We ran MACE-MPA-0 (machine-learned potential) on the Fe-Co-Pt compound Fe₃Co₂Pt in Cmmm, #65 (remark: doubtful: it relaxed to a cell whose proportions differ from the given one's by over 8%) and found that its bulk modulus is 215 GPa.

As measured, GeHfO4 (I41/a) has a bulk modulus of 242 GPa. When GeHfO₄ in Cmmm, #65 is calculated with DFT-PBE, the bulk modulus is 208 GPa.

When Cs₂LiBiBr₆ (cesium lithium bismuth bromide) in P4/mmm, #123 is calculated with PET-OMat-S (machine-learned potential), the bulk modulus is 14 GPa.

When AlAuO₁₂Sb₄ in P2/m, #10 is calculated with SevenNet-l3i5 (machine-learned potential), the bulk modulus is 132 GPa.